Sc on a lattice site in C (space group Fd3̄m) was studied in DD-RSH-CAM, where its shortest Sc–C separation, defect charge +2 equals 1.82 Å, its off-center displacement of Sc (charge state +2) equals 0.47 Å, its shortest Sc–C separation, defect charge +1 equals 1.82 Å, its off-center displacement of Sc (charge state +1) equals 0.47 Å, its shortest Sc–C separation, defect charge 0 equals 1.84 Å and its off-center displacement of Sc (charge state 0) equals 0.40 Å.